Compound  System  Functional  W-N distance (center to ligand) [Å]  N-W-N angle [degrees]
gaseous W(NH2)2⁺  quartet, cation of: diamidotungsten  ωB97X-D3(BJ)  1.885  131